formula, case, theory, remark, result
amorphous InGaZnO4 (cooled at 270 K/ps), "O atom (bonded to 2 In and 1 Ga; 3.80 Å from the defect) at an O vacancy (charge 0; the missing O was bonded to 1 In and 2 Ga; nearest metals Ga at 1.7 Å, In at 2.0 Å, Ga at 2.1 Å, Ga at 3.0 Å and Zn at 3.3 Å)", r²SCAN, such values missed their lab check; a learned potential made the glass, ¹⁷O quadrupolar coupling constant C_Q 3.93 MHz; quadrupole asymmetry parameter η 0.27
amorphous SiO2 with 4.1 OH per nm², "O atom (in a molecule with no bond to the surface; bonded to H and C; donating an H bond to O) of intact adsorbed HCOOH, coverage 0.69 per nm²", HSE06 ΔSCF on r2SCAN+rVV10 geometries, "its lab check passed, but had no case like this; one small patch, and a learned potential made the glass; the surface is metastable, as it has a lower form", binding energy Eb of the oxygen 1s level with respect to the vacuum level of the surface without adsorbates (calibrated to one measured line) 540.07 eV; ΔBE(O 1s) vs. the substrate peak 1.90 eV